Computed values

With PBEsol, we obtain for FeMg3S8 (R-3) (remark: doubtful: the gap is so narrow that the bands may be inverted) a directionally averaged hole effective mass (harmonic mean) of 1.484 m_e.

With PBEsol, we obtain for Ba3HfTi2O9 (Amm2) an atomic volume of 13.2 Å^3/atom.

With r2SCAN+rVV10, we obtain for 1T-NbSe2 (P-3m1) (-1.5% biaxial strain in the (0001) plane) a lowest zone-center optical phonon frequency (negative if imaginary) of 152.8 cm^-1.

Calculations on HfSnSe2Te2 (P2/m) with r2SCAN yield a DOS within ~0.2 eV of E_F of 0.356 states/eV per atom.

With PW91+U, we obtain for TiSiO4 (Cmmm) a directionally averaged hole effective mass (harmonic mean) of 1.708 m_e, a Hill shear modulus of 144.8 GPa and a polycrystalline Young's modulus (Hill) of 361.5 GPa.

With r2SCAN, we obtain for InIr3 (Pm-3m) a lowest zone-center optical phonon frequency (negative if imaginary) of 93.48 cm^-1.

Calculations on rock-salt SnAs with PET-MAD-S 1.6 (machine-learned potential) yield an atomic volume of 23.9 Å^3/atom.

With GLLB-SC, we obtain for Be3CdSSe3 (R3m) an electron effective mass of 0.62 m_e.